Simulation summary

## rhombohedral Na₂TiTeO₆ in R3
r2SCANh results
volume per atom: 12 A^3/atom

## orthorhombic LiCrMoO₄ in C222₁
r2SCAN+U results
D_calc: 4.73 g/cm^3
energy relative to competing phases: 61 meV atom⁻¹

## hexagonal TlVCl₃ in P6₃/mmc
r2SCAN+rVV10 results
D_calc: 5.00 g/cm^3
energy relative to competing phases: -27 meV atom⁻¹
E_coh per atom: 3.82 eV atom⁻¹

## Ba3Lu2O5Cl2 in I4/mmm
HSE06+D3 results
net spin moment: 0.0 μB/atom

## monoclinic BaIn₂SiS₆ in Cc
r2SCAN+rVV10 results
formation energy per atom: -1.1 eV atom⁻¹

## Ga6Al2S9 in P3m1
r2SCAN+rVV10 results
volume per atom: 21 A^3/atom

## monoclinic LiNiVF₇ in C2
r2SCAN+U results
min(E_non-FM) − E_FM: -5 meV per magnetic atom

## LaMg2Hg in Fm-3m
DFT-r2SCAN results
calculated energy gap: 0.0 eV

## tetragonal PbFeO₂Cl in P4mm
a learned potential, which relaxed it where DFT didn't results
volume after relaxation with a machine-learning potential only: 17.75 A^3/atom
ΔE_f (MLIP-only relaxation): -1.387 eV atom⁻¹
MLIP hull distance at the MLIP-optimized geometry: 115 meV atom⁻¹

## triclinic LiAgF₃ in P1̄
DFT-r2SCAN results
volume per atom: 13 A^3/atom

## tetragonal Ti₂MnCu in P4/nmm
DFT-r2SCAN results
maximum atomic magnetic moment μ_max: 0.54 Bohr magnetons
saturation magnetization: 0.00 T
magnitude of the spin polarisation P at the Fermi energy: 0.0 %
min(E_non-FM) − E_FM: -23 meV per magnetic atom

## monoclinic CaGe(PO₄)₂ in C2/c
G0W0@r2SCAN results
calculated E_g,dir − E_g (G0W0, no excitonic effects): 0.23 eV